MoReS2Te2 in P3m1 | PBE+D3(BJ) | enthalpy of formation: -0.34 eV per atom
AgNa5Te3 in P-62m | DFT-PBEsol | enthalpy of formation: -0.63 eV per atom
Mn2K3O2F7 in C2/c | PBE+U | enthalpy of formation: -2.54 eV per atom
Zr3HfN4 in C2/m | PET-MAD-S 1.6 (machine-learned potential) | enthalpy of formation: -1.97 eV per atom
TaHf2C3 in P-3m1 | PET-OMAD-S (machine-learned potential) | enthalpy of formation: -0.95 eV per atom
InAu2Sb3 in P3m1 | PET-OMat-S (machine-learned potential) | enthalpy of formation: 0.01 eV per atom
Hf3Si3N8 in R-3m | DFT-PBE | enthalpy of formation: -1.02 eV per atom
SrCl2 (strontium chloride) in Pnnm | DFT-PBE (remark: doubtful: it includes the strain energy of another functional's geometry) | enthalpy of formation: -2.52 eV per atom [measured: SrCl2 (cubic, Fm-3m): formation enthalpy = -836 kJ/mol, or -2.89 eV/atom]
HfTi2MoN4 in P3m1 | vdW-DF-cx | enthalpy of formation: -1.69 eV per atom
MoNb2CN2 in P3m1 | AM05 (remark: doubtful: it includes the strain energy of another functional's geometry) | enthalpy of formation: -0.80 eV per atom
In6PAs2Sb3 in Pm | DFT-PBEsol | enthalpy of formation: -0.11 eV per atom
HfSnMoSe6 in P3m1 | LAK (remark: doubtful: it includes the strain energy of another functional's geometry) | enthalpy of formation: -0.65 eV per atom
NiPdSi2 in P4mm | DFT (LDA) | enthalpy of formation: -0.52 eV per atom
Sn5C4Ge in P3m1 | RPBE (remark: doubtful: it includes the strain energy of another functional's geometry) | enthalpy of formation: 0.76 eV per atom
AlGaZn in R-3m | PET-OMat-S (machine-learned potential) | enthalpy of formation: 0.04 eV per atom
RuOsAs4 in P2/m | DFT-PBEsol (remark: doubtful: it includes the strain energy of another functional's geometry) | enthalpy of formation: -0.31 eV per atom